At the PET-OMat-S (machine-learned potential) level, Sc3SbSe2 in No. 71 (0.5 GPa) shows a volume of 22.1 A^3/atom. At the DFT-LDA level, cadmium gallium bismuth selenide (CdGaBiSe) in No. 160 shows a lowest zone-centre optic mode frequency (negative when imaginary) of 34.01 1/cm.